clean Ru(0001), reaction Ru(cymene)(chd) → Ru(cymene)* + chd* (Ru(cymene)(chd) = (1,3-cyclohexadiene)(p-cymene)ruthenium) at a full inhibitor layer of (dimethylamino)trimethylsilane (bound by SiMe3(NMe2) → SiC5H14N* + ½ H2; 1.9 per nm²), less one molecule per cell,, simulation cell cross-section 1.57 nm² by r²SCAN+rVV10 (remark: a spectator ligand has slipped on or left its metal; an unconfirmed saddle) → reacting Ru-C distance at the transition state (shortest of 5) 2.11 Å, reacting Ru-C distance at the transition state (longest of 5) 2.95 Å, reacting Ru-Ru distance at the transition state 2.63 Å
clean Cu(111), reaction Ru(tmm)(CO)3 → Ru(tmm)(CO)2* + CO* (Ru(tmm)(CO)3 = tricarbonyl(trimethylenemethane)ruthenium) at a full inhibitor layer of trichloro(propyl)silane (bound by Si(nPr)Cl3 → SiC3H7Cl2* + Cl*; 2.0 per nm²), simulation cell cross-section 1.48 nm² by r²SCAN+rVV10 (remark: a spectator ligand has slipped on or left its metal; the inhibitors move aside, over an unknown barrier) → reacting Ru-C distance at the transition state 2.69 Å, reacting C-Cu distance at the transition state 1.92 Å
TiN(100) (clean surface), reaction Ru(dmbd)(CO)3 → Ru(dmbd)(CO)2* + CO* (Ru(dmbd)(CO)3 = tricarbonyl(2,3-dimethylbutadiene)ruthenium) at a full inhibitor layer of 3-hexyne (bound by hexyne → C6H9* + ½ H2; 2.8 per nm²), simulation cell cross-section 1.78 nm² by r²SCAN+rVV10 (remark: an unconfirmed saddle) → reacting Ru-C distance at the transition state 2.09 Å, reacting C-Ti distance at the transition state 2.49 Å